DFT results

Formula  Space group  Functional  Result
Hf3RhO  Cmcm  r2SCAN  density of electronic states at ε<sub>F</sub> 0.41 per eV per atom
tetragonal CuMnPd<sub>2</sub>  P4/mmm, #123  r2SCAN  average Mn Bader charge 0.91 e; average Pd Bader charge -0.52 e; average Cu Bader charge 0.12 e
Ag3F2  I4/mmm  r2SCAN  Ag 4d PDOS at E<sub>F</sub> (states/eV/Ag atom) 0.023; F 2p PDOS at E<sub>F</sub> (states/eV/F atom) 0.033
tetragonal I<sub>4</sub>PtRb<sub>2</sub>  I4/mmm, #139  r2SCAN+rVV10  average Bader volume per Rb atom 29.2 Å3; average Bader volume per Pt atom 29.3 Å3; average Bader volume per I atom 49.2 Å3
La2O2S  P63/mmc  r2SCAN  bulk modulus 104 GPa
GaSbO4  P21/c  r2SCAN  d<sub>NN</sub>(Sb–O) 1.96 Å; d<sub>NN</sub>(Ga–O) 1.97 Å
AgGaO(SeO4)  C2/c  r2SCAN  principal component of the electric field gradient at the silver site -6.22 ×10²¹ V/m²; electric field gradient asymmetry η at the silver nucleus 0.90; principal component of the electric field gradient at the gallium site -21.2 ×10²¹ V/m²; electric field gradient asymmetry η at the gallium nucleus 0.18; Ga NQCC (absolute value) 87.6 MHz; max. NQR freq. (Ga) 44.0 MHz
cubic La<sub>3</sub>Pd<sub>6</sub>Zn<sub>2</sub>  Im-3m, #229  r2SCAN  on-site magnetic moment m_La 0.05 Bohr magnetons